Calculated properties

- C (space group Fd-3m), Ge on C's site next to Mg on C's site, charge +1, spin 1/2, about Cs symmetry, nucleus: C with 3 C at 1.47 to 1.60 Å and 1 Mg at 1.86 Å, with the most spin: PBEsol on HSE06 geometries isotropic ¹³C hyperfine coupling constant 36.1 MHz, b(¹³C) (where A∥ = a + 2b) 29.9 MHz, ∫(ρ↑ − ρ↓) dV over the atom's Voronoi cell 0.247 electrons
- 4H-carborundum, silicon-site calcium (Ca<sub>Si</sub>), 4H polytype, charge +1, spin 3/2, on the quasi-cubic site of Si, about Cs symmetry, nucleus: C with 3 Si at 1.85 to 1.86 Å and 1 Ca at 2.25 Å, with the most spin, mean of 2 alike: r²SCAN on HSE06 geometries (remark: a state with opposed spins is lower; the ground state is unsure; in a test radical the isotropic part was over 25% off the all-electron value) isotropic ¹³C hyperfine coupling constant 30.7 MHz, b(¹³C) (where A∥ = a + 2b) 18.5 MHz